SCAN gives tetragonal hafnium germanate in P-4m2, no. 115 an electron effective mass of 0.27 m_e.